formula	space group	case	functional	remark	result
ScRhIn5	P4/mmm	neutral In-on-Sc antisite, 28-atom cell, from the pure elements	rMS-RPBEl	doubtful: it includes the strain energy of another functional's geometry	ΔEf 2.58 eV
RuPb2	I4/mcm	-	r2SCAN+rVV10	-	ΔHf 0.21 eV/atom
MnNiSTe	R3m	-	DFT (r2SCAN)	-	electronic DOS in a window of about ±0.2 eV centered on the Fermi energy 0.438 states/eV per atom; average electron speed at the Fermi level 4.218 10⁵ m/s; spin polarization near the Fermi level 32.83 %; largest local magnetic moment (spin contribution) 4.099 μB
ZrS3	-	sheet	DFT-LDA	-	ionization potential (IP) 6.06 eV
PtNi2Si3	R3m	neutral Si-on-Pt antisite, 24-atom simulation cell	N12	-	electronic DOS in a window of about ±0.4 eV centered on the Fermi energy 0.376 states/eV per atom
Co	Fm-3m	(111) slab, 10.0 Å slab	DFT (PBEsol)	-	mean nearest-neighbour distance 2.412 angstrom; slab thickness d between the centres of the outermost atoms 7.919 angstrom; minimum atomic pair distance r_min 2.402 angstrom
SrTeO4	P2/c	(010) slab, 18.1 Å slab	hybrid DFT (HSE06)	-	surface energy γ 0.40 J/m2
LiMnPO5	P-1	neutral vacant Mn site (site 2 of 2), 32-atom simulation cell	mBEEF	doubtful: a reported test of magnetic order or of stability may not show what is said of it	total magnetization of the cell 1 μB
TiNbMnRu	P4mm	(110) slab, 19.3 Å slab	DFT-LDA	doubtful: it includes the strain energy of another functional's geometry	surface energy γ 2.92 J/m2
Ba4Mg5La	P4/mmm	-	SevenNet-0 (machine-learned potential)	-	atomic volume 39.4 Å3/atom
MoReS3Te	Pm	-	HSE06+D3(BJ)	doubtful: it includes the strain energy of another functional's geometry	ΔHf -0.54 eV/atom
VMo3	Fm-3m	(110) surface, 6.5 Å film	HISS	doubtful	electronic DOS in a window of about ±0.2 eV centered on the Fermi energy 0.758 states/eV per atom
Mo2AlC	R3m	(11-20) slab, 9.0 Å slab	DFT (PBEsol)	-	calculated energy band gap 0.00 eV
Zr3Al2	P42/mnm	(100) surface, 3.8 Å film	DFT (r2SCAN)	-	electronic DOS in a window of about ±0.2 eV centered on the Fermi energy 1.280 states/eV per atom
Fe2CoNi4	R3m	(11-20) slab, 4.9 Å slab	DFT (r2SCAN)	-	surface energy γ 2.41 J/m2
cinnabar-type CdTe	P3121	Mn substituting for Cd, 1 in 12	DFT (PBEsol)	-	total magnetization of the cell 5 μB; largest local magnetic moment (spin contribution) 4.283 μB
Pt8In2P	Cmmm	-	HSE12s	-	electronic DOS in a window of about ±0.4 eV centered on the Fermi energy 0.372 states/eV per atom
Hf6NiTe2	P31m	-	PBEsol+DMFT	-	largest lasting magnetic moment of any d shell in the paramagnetic regime 0.054 μB; largest instantaneous d-shell magnetic moment 1.073 μB
La3SnSb2	Immm	-	DFT (PBEsol)	-	lowest Γ-point phonon frequency excluding acoustic modes (imaginary reported as negative) 56.55 cm⁻¹
CaCoGa6	P4/mmm	neutral Ga vacancy (9-fold site), 32-atom cell	DFT (r2SCAN)	-	avg. 1NN radial relaxation around the defect (+ outward, − inward) -0.139 angstrom; maximum displacement of a host atom from its unrelaxed position 1.148 angstrom
CaPb	P4/mmm	(101) slab, 11.2 Å slab	DFT (PBEsol)	-	workfunction 3.47 eV
HfZr4C5	I4/mmm	-	r2SCAN+SOC	-	electronic DOS in a window of about ±0.2 eV centered on the Fermi energy 0.116 states/eV per atom
La4PtSeS2	P2/m	I-for-Se substitution, 1 out of 4	optB88-vdW	-	electronic DOS in a window of about ±0.4 eV centered on the Fermi energy 0.605 states/eV per atom
Ta2V3Mo	R-3m	Cr substituting for V, 1 in 12	hybrid DFT (HSE06)	-	substitution energy 1.13 eV